DFT results

Formula; Symmetry; Theory; ΔE(VB1–VB2) [eV]
LiSrTeBr; R-3m; r2SCAN+rVV10; 0.00
monoclinic Cs3Tb2DyS6; C2/m; r2SCAN+rVV10; 0.00
monoclinic SrSn(AsO4)2; C2/m; r2SCAN; 0.14
trigonal CsGaMo2O8; P-3m1; r2SCAN; 0.03
triclinic C9H14F6N3P; P-1; r2SCAN+rVV10; 0.22
monoclinic CH7N9; P21/c; r2SCAN+rVV10; 0.00
Rb2PbZn2S4; C2/m; r2SCAN+rVV10; 0.88
RbAsClF3; P-1; r2SCAN; 0.04
orthorhombic Na3LiBr4; Cmmm; r2SCAN+rVV10; 0.00
orthorhombic Ca3Ti2O7; Imm2; r2SCAN; 0.05
BaRh2O4; Pmmn; r2SCAN; 0.00
triclinic C28H28CdCl2N8; P-1; r2SCAN+rVV10; 0.11
NiAs-type magnesium telluride; P63/mmc; r2SCAN+rVV10; 0.02
RbK2InCl4; P2/m; r2SCAN+rVV10; 1.63
orthorhombic ErCo(CN)6·4H2O; Cmcm; r2SCAN+rVV10; 0.00
Rb2KLaCl6; P21/c; r2SCAN+rVV10; 0.00
triclinic C18H12N2O6; P-1; r2SCAN+rVV10; 0.34
hexagonal Cs3OBr; P63/mmc; r2SCAN+rVV10; 0.00
monoclinic Ca3Ce2TiP6; C2/m; r2SCAN; 0.00
rhombohedral SrAgSBr; R-3m; r2SCAN+rVV10; 0.00
ScSnO2F; P4mm; r2SCAN; 2.36
tetragonal Cs2Cu2TiSe4; P42/mcm; r2SCAN+rVV10; 0.00
trigonal BaHoIO6; P312; r2SCAN; 0.12
monoclinic CuZn2AsO6; C2/c; r2SCAN; 0.00